binary-encounter-Bethe (BEB) theory on G0W0 levels//ωB97X-D3(BJ) predicts that gaseous La(OH) (name: hydroxolanthanum) (remark: not checked against measurements) has a σ_ion (total, electron impact, 50 eV) of 10.4 Å², a σ_ion (total, electron impact, 70 eV) of 10.0 Å², a σ_ion (total, electron impact, 100 eV) of 9.13 Å², a σ_ion (total, electron impact, 200 eV) of 6.76 Å², a σ_ion (total, electron impact, 500 eV) of 3.82 Å² and a σ_ion (total, electron impact, 1000 eV) of 2.29 Å².
binary-encounter-Bethe (BEB) theory on G0W0 levels//ωB97X-D3(BJ) gives gaseous Ru(EtCp)Et(CO) (name: carbonyl(ethyl)(ethylcyclopentadienyl)ruthenium) (remark: not checked against measurements) a σ_ion (total, electron impact, 50 eV) of 32.7 Å², a σ_ion (total, electron impact, 70 eV) of 34.4 Å², a σ_ion (total, electron impact, 100 eV) of 33.4 Å², a σ_ion (total, electron impact, 200 eV) of 26.6 Å², a σ_ion (total, electron impact, 500 eV) of 15.6 Å² and a σ_ion (total, electron impact, 1000 eV) of 9.48 Å².
binary-encounter-Bethe (BEB) theory on G0W0 levels//ωB97X-D3(BJ) predicts that gaseous Mo(C4H6)(CO) (name: (butadiene)(carbonyl)molybdenum) (remark: not checked against measurements) has a σ_ion (total, electron impact, 50 eV) of 20.8 Å², a σ_ion (total, electron impact, 70 eV) of 21.6 Å², a σ_ion (total, electron impact, 100 eV) of 20.9 Å², a σ_ion (total, electron impact, 200 eV) of 16.4 Å², a σ_ion (total, electron impact, 500 eV) of 9.62 Å² and a σ_ion (total, electron impact, 1000 eV) of 5.83 Å².
binary-encounter-Bethe (BEB) theory on G0W0 levels//ωB97X-D3(BJ) gives gaseous Co(CO)4 (name: tetracarbonylcobalt) (remark: not checked against measurements) a σ_ion (total, electron impact, 50 eV) of 13.3 Å², a σ_ion (total, electron impact, 70 eV) of 15.1 Å², a σ_ion (total, electron impact, 100 eV) of 15.7 Å², a σ_ion (total, electron impact, 200 eV) of 14.0 Å², a σ_ion (total, electron impact, 500 eV) of 9.15 Å² and a σ_ion (total, electron impact, 1000 eV) of 5.81 Å².
binary-encounter-Bethe (BEB) theory on Hartree-Fock orbitals with an ωB97M-V threshold gives gaseous Hf(NMe2)3(NSi2H6) (name: tris(dimethylamido)(disilylamido)hafnium) (remark: not checked against measurements) a σ_ion (total, electron impact, 50 eV) of 34.4 Å², a σ_ion (total, electron impact, 70 eV) of 36.5 Å², a σ_ion (total, electron impact, 100 eV) of 35.5 Å², a σ_ion (total, electron impact, 200 eV) of 28.0 Å², a σ_ion (total, electron impact, 500 eV) of 16.4 Å² and a σ_ion (total, electron impact, 1000 eV) of 9.91 Å².
binary-encounter-Bethe (BEB) theory on G0W0 levels//ωB97X-D3(BJ) predicts that gaseous InMe(NHMe) (name: methyl(methylamido)indium) (remark: not checked against measurements) has a σ_ion (total, electron impact, 50 eV) of 13.5 Å², a σ_ion (total, electron impact, 70 eV) of 14.2 Å², a σ_ion (total, electron impact, 100 eV) of 13.7 Å², a σ_ion (total, electron impact, 200 eV) of 11.0 Å², a σ_ion (total, electron impact, 500 eV) of 6.58 Å² and a σ_ion (total, electron impact, 1000 eV) of 4.03 Å².
binary-encounter-Bethe (BEB) theory on G0W0 levels//ωB97X-D3(BJ) gives gaseous Ta(OH) (name: hydroxotantalum) (remark: not checked against measurements) a σ_ion (total, electron impact, 50 eV) of 9.43 Å², a σ_ion (total, electron impact, 70 eV) of 9.31 Å², a σ_ion (total, electron impact, 100 eV) of 8.68 Å², a σ_ion (total, electron impact, 200 eV) of 6.61 Å², a σ_ion (total, electron impact, 500 eV) of 3.82 Å² and a σ_ion (total, electron impact, 1000 eV) of 2.30 Å².
binary-encounter-Bethe (BEB) theory on G0W0 levels//ωB97X-D3(BJ) gives gaseous FeCl(CO)2 (name: dicarbonylchloroiron) (remark: not checked against measurements; a ground state's spin is unsure) a σ_ion (total, electron impact, 50 eV) of 11.9 Å², a σ_ion (total, electron impact, 70 eV) of 13.0 Å², a σ_ion (total, electron impact, 100 eV) of 13.2 Å², a σ_ion (total, electron impact, 200 eV) of 11.3 Å², a σ_ion (total, electron impact, 500 eV) of 7.16 Å² and a σ_ion (total, electron impact, 1000 eV) of 4.49 Å².
binary-encounter-Bethe (BEB) theory on G0W0 levels//ωB97X-D3(BJ) gives gaseous MnCp (name: (cyclopentadienyl)manganese) (remark: not checked against measurements) a σ_ion (total, electron impact, 50 eV) of 15.2 Å², a σ_ion (total, electron impact, 70 eV) of 15.9 Å², a σ_ion (total, electron impact, 100 eV) of 15.4 Å², a σ_ion (total, electron impact, 200 eV) of 12.4 Å², a σ_ion (total, electron impact, 500 eV) of 7.45 Å² and a σ_ion (total, electron impact, 1000 eV) of 4.57 Å².
binary-encounter-Bethe (BEB) theory on G0W0 levels//ωB97X-D3(BJ) gives gaseous Fe(CO)4 (name: tetracarbonyliron) (remark: not checked against measurements; a ground state's spin is unsure) a σ_ion (total, electron impact, 50 eV) of 13.7 Å², a σ_ion (total, electron impact, 70 eV) of 15.5 Å², a σ_ion (total, electron impact, 100 eV) of 16.0 Å², a σ_ion (total, electron impact, 200 eV) of 14.1 Å², a σ_ion (total, electron impact, 500 eV) of 9.13 Å² and a σ_ion (total, electron impact, 1000 eV) of 5.77 Å².
binary-encounter-Bethe (BEB) theory on G0W0 levels//ωB97X-D3(BJ) gives gaseous La(OMe)2 (name: dimethoxolanthanum) (remark: not checked against measurements) a σ_ion (total, electron impact, 50 eV) of 16.6 Å², a σ_ion (total, electron impact, 70 eV) of 17.1 Å², a σ_ion (total, electron impact, 100 eV) of 16.5 Å², a σ_ion (total, electron impact, 200 eV) of 13.0 Å², a σ_ion (total, electron impact, 500 eV) of 7.60 Å² and a σ_ion (total, electron impact, 1000 eV) of 4.61 Å².
binary-encounter-Bethe (BEB) theory on G0W0 levels//ωB97X-D3(BJ) predicts that gaseous MnMe (name: methylmanganese) (remark: not checked against measurements; a ground state's spin is unsure) has a σ_ion (total, electron impact, 50 eV) of 7.41 Å², a σ_ion (total, electron impact, 70 eV) of 7.63 Å², a σ_ion (total, electron impact, 100 eV) of 7.40 Å², a σ_ion (total, electron impact, 200 eV) of 6.01 Å², a σ_ion (total, electron impact, 500 eV) of 3.68 Å² and a σ_ion (total, electron impact, 1000 eV) of 2.28 Å².
binary-encounter-Bethe (BEB) theory on G0W0 levels//ωB97X-D3(BJ) gives gaseous In(dmae) (name: (2-dimethylaminoethoxo)indium) (remark: not checked against measurements) a σ_ion (total, electron impact, 50 eV) of 19.2 Å², a σ_ion (total, electron impact, 70 eV) of 20.4 Å², a σ_ion (total, electron impact, 100 eV) of 20.1 Å², a σ_ion (total, electron impact, 200 eV) of 16.3 Å², a σ_ion (total, electron impact, 500 eV) of 9.81 Å² and a σ_ion (total, electron impact, 1000 eV) of 6.02 Å².
binary-encounter-Bethe (BEB) theory on G0W0 levels//ωB97X-D3(BJ) gives gaseous Rh(EtCp)(cod) (name: (1,5-cyclooctadiene)(ethylcyclopentadienyl)rhodium) (remark: not checked against measurements) a σ_ion (total, electron impact, 50 eV) of 46.5 Å², a σ_ion (total, electron impact, 70 eV) of 48.5 Å², a σ_ion (total, electron impact, 100 eV) of 46.8 Å², a σ_ion (total, electron impact, 200 eV) of 36.7 Å², a σ_ion (total, electron impact, 500 eV) of 21.4 Å² and a σ_ion (total, electron impact, 1000 eV) of 12.9 Å².
binary-encounter-Bethe (BEB) theory on G0W0 levels//ωB97X-D3(BJ) predicts that gaseous GaMe(NMe3) (name: methyl(trimethylamine)gallium) (remark: not checked against measurements) has a σ_ion (total, electron impact, 50 eV) of 18.2 Å², a σ_ion (total, electron impact, 70 eV) of 19.0 Å², a σ_ion (total, electron impact, 100 eV) of 18.4 Å², a σ_ion (total, electron impact, 200 eV) of 14.6 Å², a σ_ion (total, electron impact, 500 eV) of 8.70 Å² and a σ_ion (total, electron impact, 1000 eV) of 5.36 Å².
binary-encounter-Bethe (BEB) theory on G0W0 levels//ωB97X-D3(BJ) predicts that gaseous Rh(Me-amd)(C2H4)2 (name: (N,N'-dimethylacetamidinato)bis(ethylene)rhodium) (remark: not checked against measurements) has a σ_ion (total, electron impact, 50 eV) of 34.6 Å², a σ_ion (total, electron impact, 70 eV) of 36.3 Å², a σ_ion (total, electron impact, 100 eV) of 35.1 Å², a σ_ion (total, electron impact, 200 eV) of 27.8 Å², a σ_ion (total, electron impact, 500 eV) of 16.3 Å² and a σ_ion (total, electron impact, 1000 eV) of 9.90 Å².
binary-encounter-Bethe (BEB) theory on G0W0 levels//ωB97X-D3(BJ) gives gaseous Ir(MeCp)(cod) (name: (1,5-cyclooctadiene)(methylcyclopentadienyl)iridium) (remark: not checked against measurements) a σ_ion (total, electron impact, 50 eV) of 44.6 Å², a σ_ion (total, electron impact, 70 eV) of 46.3 Å², a σ_ion (total, electron impact, 100 eV) of 44.5 Å², a σ_ion (total, electron impact, 200 eV) of 34.7 Å², a σ_ion (total, electron impact, 500 eV) of 20.2 Å² and a σ_ion (total, electron impact, 1000 eV) of 12.2 Å².
binary-encounter-Bethe (BEB) theory on G0W0 levels//ωB97X-D3(BJ) predicts that gaseous SnH(NH2)2 (name: diamidohydridotin) (remark: not checked against measurements) has a σ_ion (total, electron impact, 50 eV) of 10.3 Å², a σ_ion (total, electron impact, 70 eV) of 10.6 Å², a σ_ion (total, electron impact, 100 eV) of 10.1 Å², a σ_ion (total, electron impact, 200 eV) of 7.75 Å², a σ_ion (total, electron impact, 500 eV) of 4.44 Å² and a σ_ion (total, electron impact, 1000 eV) of 2.66 Å².
binary-encounter-Bethe (BEB) theory on G0W0 levels//ωB97X-D3(BJ) predicts that gaseous Ga(MeCp)Me (name: methyl(methylcyclopentadienyl)gallium) (remark: not checked against measurements) has a σ_ion (total, electron impact, 50 eV) of 21.3 Å², a σ_ion (total, electron impact, 70 eV) of 22.2 Å², a σ_ion (total, electron impact, 100 eV) of 21.4 Å², a σ_ion (total, electron impact, 200 eV) of 16.9 Å², a σ_ion (total, electron impact, 500 eV) of 10.0 Å² and a σ_ion (total, electron impact, 1000 eV) of 6.17 Å².
binary-encounter-Bethe (BEB) theory on G0W0 levels//ωB97X-D3(BJ) predicts that gaseous HfCl3(NH3) (name: amminetrichlorohafnium) (remark: not checked against measurements) has a σ_ion (total, electron impact, 50 eV) of 18.1 Å², a σ_ion (total, electron impact, 70 eV) of 18.6 Å², a σ_ion (total, electron impact, 100 eV) of 17.7 Å², a σ_ion (total, electron impact, 200 eV) of 13.7 Å², a σ_ion (total, electron impact, 500 eV) of 7.83 Å² and a σ_ion (total, electron impact, 1000 eV) of 4.70 Å².
binary-encounter-Bethe (BEB) theory on G0W0 levels//ωB97X-D3(BJ) predicts that gaseous Co(vtms)(CO)2(NO) (name: dicarbonyl(nitrosyl)(vinyltrimethylsilane)cobalt) (remark: not checked against measurements; spin-contaminated) has a σ_ion (total, electron impact, 50 eV) of 28.3 Å², a σ_ion (total, electron impact, 70 eV) of 30.7 Å², a σ_ion (total, electron impact, 100 eV) of 30.7 Å², a σ_ion (total, electron impact, 200 eV) of 25.6 Å², a σ_ion (total, electron impact, 500 eV) of 15.7 Å² and a σ_ion (total, electron impact, 1000 eV) of 9.75 Å².
binary-encounter-Bethe (BEB) theory on G0W0 levels//ωB97X-D3(BJ) gives gaseous Ge(OEt) (name: ethoxogermanium) (remark: not checked against measurements) a σ_ion (total, electron impact, 50 eV) of 11.2 Å², a σ_ion (total, electron impact, 70 eV) of 11.6 Å², a σ_ion (total, electron impact, 100 eV) of 11.1 Å², a σ_ion (total, electron impact, 200 eV) of 8.65 Å², a σ_ion (total, electron impact, 500 eV) of 5.02 Å² and a σ_ion (total, electron impact, 1000 eV) of 3.02 Å².
binary-encounter-Bethe (BEB) theory on G0W0 levels//ωB97X-D3(BJ) predicts that gaseous InMe2(NH3) (name: amminedimethylindium) (remark: not checked against measurements) has a σ_ion (total, electron impact, 50 eV) of 15.0 Å², a σ_ion (total, electron impact, 70 eV) of 15.6 Å², a σ_ion (total, electron impact, 100 eV) of 15.0 Å², a σ_ion (total, electron impact, 200 eV) of 11.9 Å², a σ_ion (total, electron impact, 500 eV) of 7.08 Å² and a σ_ion (total, electron impact, 1000 eV) of 4.32 Å².